First-principles data

1. threefold-coordinated Si atom with one dangling bond and three C neighbours, near the interface between SiO2 and the polar (0001) and (000-1) faces of 4H-SiC (model no. 2), 0.7 Å into the 4H-SiC from interface 1, the Si face, (0001), of 4H-SiC against SiO2, total charge 0, reaction: Si• + H2 → Si-H + H: RPBE (remark: one path at one site in one model; the end is hardly a minimum; no saddle lies above both ends; the same calculation in HSE06 missed its lab check) reverse barrier 0.00 eV
2. C-doped (10-11)[1-210] symmetric tilt grain boundary in hcp Ru, interstitial, 7.6 solute atoms per nm²: PBEsol + Landauer transport (remark: the same calculation in r2SCAN missed its lab check on pure metals' clean boundaries; the solute changed the boundary's structure; may not be converged) excess specific resistance relative to the clean boundary 0.397 fΩ m², resistance-area product 0.680 fΩ m², average probability of electron reflection 52.3 %, Landauer conductance per unit area 0.7696 ×10¹⁵ S/m²